Simulation summary

When O₄SnV [No. 65] is calculated with r2SCAN+U and HSE06, the strongest IR peak position is 342 cm⁻¹, the highest infrared intensity among the vibrational modes is 2677 km/mol, the sum of infrared (IR) band intensities is 8829 km/mol and the largest ωLO among the polar modes is 854 cm⁻¹.
We ran r2SCAN+rVV10 and r2SCAN on AlH₄KO₁₄P₄ [No. 2] and found that its strongest IR peak position is 2701 cm⁻¹, its highest infrared intensity among the vibrational modes is 7577 km/mol, its sum of infrared (IR) band intensities is 28979 km/mol and its largest ωLO among the polar modes is 3038 cm⁻¹.
We ran r2SCAN+rVV10 and r2SCAN on F₁₆Ge₇ [No. 9] and found that its strongest IR peak position is 443 cm⁻¹, its highest infrared intensity among the vibrational modes is 462 km/mol, its sum of infrared (IR) band intensities is 8960 km/mol and its largest ωLO among the polar modes is 640 cm⁻¹.
When La4As2O3S6 [Iba2] is calculated with r²SCAN, the strongest IR peak position is 298 cm⁻¹, the highest infrared intensity among the vibrational modes is 1495 km/mol, the sum of infrared (IR) band intensities is 9346 km/mol and the largest ωLO among the polar modes is 503 cm⁻¹.
When Pb2(PO4)I [P21/c] is calculated with r²SCAN, the strongest IR peak position is 964 cm⁻¹, the highest infrared intensity among the vibrational modes is 1186 km/mol, the sum of infrared (IR) band intensities is 5989 km/mol and the largest ωLO among the polar modes is 1088 cm⁻¹.
When GdVO4 [I41/a] is calculated with r2SCAN and HSE06, the strongest IR peak position is 748 cm⁻¹, the highest infrared intensity among the vibrational modes is 3531 km/mol, the sum of infrared (IR) band intensities is 6426 km/mol and the largest ωLO among the polar modes is 928 cm⁻¹.
We ran r²SCAN on BiGaO₆Te [No. 149] and found that its strongest IR peak position is 499 cm⁻¹, its highest infrared intensity among the vibrational modes is 1987 km/mol, its sum of infrared (IR) band intensities is 8516 km/mol and its largest ωLO among the polar modes is 724 cm⁻¹.
When B₄BiCr₃O₁₂ [No. 155] is calculated with r2SCAN+U and HSE06, the strongest IR peak position is 1205 cm⁻¹, the highest infrared intensity among the vibrational modes is 7170 km/mol, the sum of infrared (IR) band intensities is 21567 km/mol and the largest ωLO among the polar modes is 1432 cm⁻¹.
When CaCoO₇P₂ [No. 2] is calculated with r2SCAN+U and HSE06, the strongest IR peak position is 1130 cm⁻¹, the highest infrared intensity among the vibrational modes is 1173 km/mol, the sum of infrared (IR) band intensities is 7519 km/mol and the largest ωLO among the polar modes is 1242 cm⁻¹.
We ran r2SCAN+rVV10 and r2SCAN on TlSbO3 [P-31c] and found that its strongest IR peak position is 495 cm⁻¹, its highest infrared intensity among the vibrational modes is 931 km/mol, its sum of infrared (IR) band intensities is 3259 km/mol and its largest ωLO among the polar modes is 663 cm⁻¹.
When perovskite holmium chromite is calculated with r2SCAN+U and HSE06, the strongest IR peak position is 476 cm⁻¹, the highest infrared intensity among the vibrational modes is 624 km/mol, the sum of infrared (IR) band intensities is 4328 km/mol and the largest ωLO among the polar modes is 730 cm⁻¹.
When alphaII-vanadyl phosphate is calculated with r2SCAN+rVV10 and r2SCAN, the strongest IR peak position is 994 cm⁻¹, the highest infrared intensity among the vibrational modes is 5564 km/mol, the sum of infrared (IR) band intensities is 10723 km/mol and the largest ωLO among the polar modes is 1221 cm⁻¹.
We ran r2SCAN+U and HSE06 on Ba3Nb2VO9 [P-3m1] and found that its strongest IR peak position is 252 cm⁻¹, its highest infrared intensity among the vibrational modes is 5605 km/mol, its sum of infrared (IR) band intensities is 19195 km/mol and its largest ωLO among the polar modes is 755 cm⁻¹.
When Mn4SnH2Si4B2O18 [P-1] is calculated with r2SCAN+U and HSE06, the strongest IR peak position is 936 cm⁻¹, the highest infrared intensity among the vibrational modes is 3139 km/mol, the sum of infrared (IR) band intensities is 24607 km/mol and the largest ωLO among the polar modes is 3515 cm⁻¹.
When Au₃CuTe₂ [No. 166] is calculated with r2SCAN+rVV10 and r2SCAN, the strongest IR peak position is 121 cm⁻¹, the highest infrared intensity among the vibrational modes is 40.9 km/mol, the sum of infrared (IR) band intensities is 119 km/mol and the largest ωLO among the polar modes is 213 cm⁻¹.
When boron oxide-I is calculated with r²SCAN, the strongest IR peak position is 1262 cm⁻¹, the highest infrared intensity among the vibrational modes is 2419 km/mol, the sum of infrared (IR) band intensities is 5528 km/mol and the largest ωLO among the polar modes is 1588 cm⁻¹.
We ran r²SCAN on Ba₃MoO₉Rh₂ [No. 194] and found that its strongest IR peak position is 498 cm⁻¹, its highest infrared intensity among the vibrational modes is 3624 km/mol, its sum of infrared (IR) band intensities is 16617 km/mol and its largest ωLO among the polar modes is 723 cm⁻¹.
We ran r²SCAN on aluminum antimonate [No. 109] and found that its strongest IR peak position is 526 cm⁻¹, its highest infrared intensity among the vibrational modes is 1505 km/mol, its sum of infrared (IR) band intensities is 4827 km/mol and its largest ωLO among the polar modes is 830 cm⁻¹.
When CaCuF₄ [No. 140] is calculated with PBEsol+U, the strongest IR peak position is 313 cm⁻¹, the highest infrared intensity among the vibrational modes is 372 km/mol, the sum of infrared (IR) band intensities is 1460 km/mol and the largest ωLO among the polar modes is 551 cm⁻¹.
When GaN₅Sr₆ [No. 193] is calculated with r²SCAN, the strongest IR peak position is 287 cm⁻¹, the highest infrared intensity among the vibrational modes is 3552 km/mol, the sum of infrared (IR) band intensities is 9604 km/mol and the largest ωLO among the polar modes is 637 cm⁻¹.
When Cs2ZnH4 [Pnma] is calculated with r²SCAN, the strongest IR peak position is 635 cm⁻¹, the highest infrared intensity among the vibrational modes is 1476 km/mol, the sum of infrared (IR) band intensities is 8068 km/mol and the largest ωLO among the polar modes is 1529 cm⁻¹.
We ran r²SCAN on BaH₂O₁₄P₄Si [No. 2] and found that its strongest IR peak position is 2732 cm⁻¹, its highest infrared intensity among the vibrational modes is 7505 km/mol, its sum of infrared (IR) band intensities is 23398 km/mol and its largest ωLO among the polar modes is 2837 cm⁻¹.
We ran r2SCAN and HSE06 on F₆IrSr [No. 148] and found that its strongest IR peak position is 542 cm⁻¹, its highest infrared intensity among the vibrational modes is 931 km/mol, its sum of infrared (IR) band intensities is 1849 km/mol and its largest ωLO among the polar modes is 635 cm⁻¹.
We ran r²SCAN on Lu₃O₆Sc [No. 148] and found that its strongest IR peak position is 344 cm⁻¹, its highest infrared intensity among the vibrational modes is 2624 km/mol, its sum of infrared (IR) band intensities is 8233 km/mol and its largest ωLO among the polar modes is 654 cm⁻¹.
We ran r2SCAN+U and PBEsol+U on CrO₇P₂Sr [No. 14] and found that its strongest IR peak position is 1103 cm⁻¹, its highest infrared intensity among the vibrational modes is 798 km/mol, its sum of infrared (IR) band intensities is 7260 km/mol and its largest ωLO among the polar modes is 1201 cm⁻¹.
When Cu₃PSSe₃ [No. 8] is calculated with r²SCAN, the strongest IR peak position is 408 cm⁻¹, the highest infrared intensity among the vibrational modes is 433 km/mol, the sum of infrared (IR) band intensities is 1225 km/mol and the largest ωLO among the polar modes is 422 cm⁻¹.
When AgHf₂O₈Te [No. 65] is calculated with r2SCAN and HSE06, the strongest IR peak position is 509 cm⁻¹, the highest infrared intensity among the vibrational modes is 2774 km/mol, the sum of infrared (IR) band intensities is 12709 km/mol and the largest ωLO among the polar modes is 810 cm⁻¹.
When Ag₂MgS₄Si [No. 121] is calculated with r²SCAN, the strongest IR peak position is 481 cm⁻¹, the highest infrared intensity among the vibrational modes is 1042 km/mol, the sum of infrared (IR) band intensities is 2832 km/mol and the largest ωLO among the polar modes is 543 cm⁻¹.
When Rb₃S₃Sb [No. 198] is calculated with r2SCAN+rVV10 and r2SCAN, the strongest IR peak position is 304 cm⁻¹, the highest infrared intensity among the vibrational modes is 634 km/mol, the sum of infrared (IR) band intensities is 1211 km/mol and the largest ωLO among the polar modes is 343 cm⁻¹.
We ran r²SCAN on BaAgScSeS2 [Cmcm] and found that its strongest IR peak position is 114 cm⁻¹, its highest infrared intensity among the vibrational modes is 1043 km/mol, its sum of infrared (IR) band intensities is 2687 km/mol and its largest ωLO among the polar modes is 309 cm⁻¹.
When Bi4O7 [P-1] is calculated with r²SCAN, the strongest IR peak position is 193 cm⁻¹, the highest infrared intensity among the vibrational modes is 1121 km/mol, the sum of infrared (IR) band intensities is 11148 km/mol and the largest ωLO among the polar modes is 639 cm⁻¹.
We ran r²SCAN on Cu₂InLaO₄ [No. 164] and found that its strongest IR peak position is 306 cm⁻¹, its highest infrared intensity among the vibrational modes is 2367 km/mol, its sum of infrared (IR) band intensities is 3945 km/mol and its largest ωLO among the polar modes is 703 cm⁻¹.